Calculated properties

LAK run on RbCdYBr3Cl3 (P1) (remark: doubtful: it includes the strain energy of another functional's geometry) finished: energy of mixing from RbCdYBr6 and RbCdYCl6 in the P312 structure = -2.356 meV/atom